First-principles data

## dicobalt hexacarbonyl tert-butylacetylene adsorbed on Si(100)-(2×1), with one Cl on each dimer atom, intact molecule, surface coverage 0.42 nm^-2
r2SCAN+rVV10 results
shortest nonbonded distance from adsorbate H to surface Cl: 2.81 Å